{"compound": "AlSBr", "space_group": "P3m1", "method": "MS0", "remark": "doubtful: it includes the strain energy of another functional's geometry", "relative energy E_rel (reference: P21/m structure) [meV atom⁻¹]": 22.61}